| crystal | system | functional | remark | result |
|---|---|---|---|---|
| HCl/α-cristobalite SiO2(101), surface groups: 2.4 OSiMe3 nm⁻² + 2.4 OH nm⁻² | 0.61 intact molecules per nm² | RPA+rSE@PBEsol//r2SCAN+rVV10 | not checked against measurements; distant slab atoms move, so it may depend on the cell's size; one of several forms of this termination | adsorption energy (negative if bound) -0.41 eV |
| bare, unpassivated (-111) surface of the monoclinic polymorph of ZrO2 | C atom (bonded to 2 C and N) of intact adsorbed aniline, adsorption density 0.75 nm⁻² | r2SCAN ΔSCF on r2SCAN+rVV10 geometries | not checked against measurements | core-level C 1s binding-energy shift (relative to C bonded to N and 2 C in gaseous aniline) -0.11 eV; initial-state part of the C 1s shift (relative to C bonded to N and 2 C in gaseous aniline) 1.20 eV; final-state (screening) part of the C 1s shift (relative to C bonded to N and 2 C in gaseous aniline) -1.31 eV |
| V_O–H complex with a single H in a-InGaZnO4 (quenched at 3 K/ps) | mean over sites, E_F = E_c, versus ½O2 and ½H2 | HSE06 (relaxed in HSE06) | a learned potential made the glass; not checked against measurements | formation energy (charge +1) 3.16 eV |
| the gas-phase dissociative ionization e⁻ + SiHMe3 → SiMe3⁺ + H + 2 e⁻ | - | CCSD(T)//ωB97X-D3(BJ) | not checked against measurements | thermochemical threshold energy at 0 K 10.27 eV |